compound	system	functional	remark	energy per atom referenced to form 1 in space group P63mc [meV per atom]
rock-salt zinc monosulfide	-	RPBE	doubtful: it includes the strain energy of another functional's geometry	344.7
wurtzite carborundum	initialized in the wurtzite phase	EDIP (force field)	-	0.00